First-principles data

formula, system, theory, remark, solute segregation energy to the lowest-energy site from a substitutional site in bulk Mo (negative if bound) [eV]
Nb at the coincidence boundary between Mo (001) and TiN (001), "solute coverage 1 atom per 0.79 nm², 8:9 coincidence cell, 45° rotation, TiN strained -0.7% and -0.7%", PBEsol, "not checked against measurements; an idealized interface, with no sites tried inside the TiN", -0.56